Computed values

crystal, system, method, remark, result
MoF5* dissociation to MoF4* + F* on Si/Mo(110) with 10.7 Si atoms/nm², 1.12 nm² of surface per periodic cell, r2SCAN+rVV10//rev-vdW-DF2, the same calculation in rev-vdW-DF2 missed its lab check on clean surfaces' barriers, "energy of the transition state relative to the gas-phase reactant -3.11 eV; energy of the transition state less that on the clean surface, both relative to the gas 1.33 eV"
elementary step CH3CH2I* → C2H5* + I* on EtCp-covered Ir(111) (1.9 EtCp nm⁻²), 1.61 nm² of surface per periodic cell, rev-vdW-DF2, this method missed its lab check on clean surfaces' barriers; any barrier to entering the layer is left out; further bonds break past the saddle, energy of the transition state relative to the gas-phase reactant -0.58 eV
Ru(CH2CHCHCH2)(CO)3* dissociation to Ru(CH2CHCHCH)(CO)3* + H* on CH2CHCHCH2/Ru(0001) with 1.9 CH2CHCHCH2 species/nm², 1.59 nm² of surface per periodic cell, rev-vdW-DF2, this method missed its lab check on clean surfaces' barriers, "energy of the transition state relative to the gas-phase reactant -3.71 eV; energy of the transition state less that on the clean surface, both relative to the gas 0.22 eV"
reaction AlH3(N(CH3)3)* → AlH2(N(CH3)3)* + H* on Al/Rh-terminated RhAl(110) precovered with 15.8 Rh per nm², 1.01 nm² of surface per periodic cell, optB88-vdW//rev-vdW-DF2, the same calculation in rev-vdW-DF2 missed its lab check on clean surfaces' barriers, energy of the transition state relative to the gas-phase reactant -3.51 eV